Calculated properties

According to r²SCAN, V4N (Pm-3m, No. 221) (+1% biaxial strain in the (110) plane) has a near-Fermi-level density of states (DOS, window half-width ≈ 0.2 eV) of 1.054 states/eV per atom, an E(ε) − E(0) of -1.956 meV/atom and an average in-plane stress (tensile positive) of -2.135 GPa.

According to mBEEF, Pt3CuAl2 (P3m1, No. 156) has a near-Fermi-level density of states (DOS, window half-width ≈ 0.2 eV) of 0.421 states/eV per atom.

According to LDA, Hf2V3N5 (P-6m2, No. 187) (on the lattice of Nb2V3N5) has a near-Fermi-level density of states (DOS, window half-width ≈ 0.2 eV) of 0.371 states/eV per atom.

At the r²SCAN level, SrRuO3 (SRO) (P63mc, No. 186) (at 15 GPa) shows a near-Fermi-level density of states (DOS, window half-width ≈ 0.2 eV) of 0.672 states/eV per atom.

According to TM, Pt3Fe3Cu2 (Cmmm, No. 65) has a near-Fermi-level density of states (DOS, window half-width ≈ 0.2 eV) of 0.620 states/eV per atom, a spin polarization around the Fermi energy of -59.34 % and a maximum site-projected spin moment of 3.069 μ_B.

According to HISS, Ti5Mo4Ru (P4/mmm, No. 123) has a near-Fermi-level density of states (DOS, window half-width ≈ 0.2 eV) of 1.094 states/eV per atom.

At the r2SCAN+D3(BJ)-ATM level, RuPd8 (I4/mmm, No. 139) shows a near-Fermi-level density of states (DOS, window half-width ≈ 0.2 eV) of 0.874 states/eV per atom, a spin polarization around the Fermi energy of -39.02 % and a maximum site-projected spin moment of 2.477 μ_B.

According to MS-B86bl, Ge3C2 (I-4m2, No. 119) (at 4 GPa) has a near-Fermi-level density of states (DOS, window half-width ≈ 0.2 eV) of 0.303 states/eV per atom.

According to TM, B4PNSb2 (Pmm2) has a near-Fermi-level density of states (DOS, window half-width ≈ 0.2 eV) of 0.075 states/eV per atom.

At the PBEsol+SOC level, CrPt7 (Fm-3m, No. 225) shows a near-Fermi-level density of states (DOS, window half-width ≈ 0.2 eV) of 1.452 states/eV per atom, a maximum site-projected spin moment of 2.936 μ_B and a largest orbital moment magnitude on any atom of 0.164 μ_B.

According to HSE12s, Ru2CuAl (P4/mmm, No. 123) has a near-Fermi-level density of states (DOS, window half-width ≈ 0.2 eV) of 0.440 states/eV per atom and a mean Fermi speed of 6.501 10⁵ m/s.

According to r²SCAN, Ir5CoAl4 (P4/mmm) (at 10 GPa) has a near-Fermi-level density of states (DOS, window half-width ≈ 0.2 eV) of 0.274 states/eV per atom, a spin polarization around the Fermi energy of -35.63 % and a maximum site-projected spin moment of 2.163 μ_B.

At the GAM level, Y2AsSb (R-3m, No. 166) shows a near-Fermi-level density of states (DOS, window half-width ≈ 0.2 eV) of 0.180 states/eV per atom and a mean Fermi speed of 6.886 10⁵ m/s.

According to PBEsol+SOC, Zr2Sn (P4/nmm, No. 129) has a near-Fermi-level density of states (DOS, window half-width ≈ 0.2 eV) of 0.786 states/eV per atom.

At the PBEsol level, Mn2Zr2CSi2 (I4/mmm) shows a near-Fermi-level density of states (DOS, window half-width ≈ 0.2 eV) of 0.628 states/eV per atom, a spin polarization around the Fermi energy of -17.14 %, a maximum site-projected spin moment of 0.849 μ_B, an E_MAE (easy axis > 0) of -0.002 meV/atom, a uniaxial magnetocrystalline anisotropy constant Ku (positive for easy axis) of -0.020 MJ/m³ and an orbital contribution to the magnetic moment of the most magnetic element of 0.007 μ_B.

According to r²SCAN, Sc4Zr2Al2SiC (I4/mmm, No. 139) (-2.4% uniaxial strain along [100]) has a near-Fermi-level density of states (DOS, window half-width ≈ 0.2 eV) of 0.445 states/eV per atom, an E(ε) − E(0) of 4.847 meV/atom and a uniaxial stress (tension positive) of -3.080 GPa.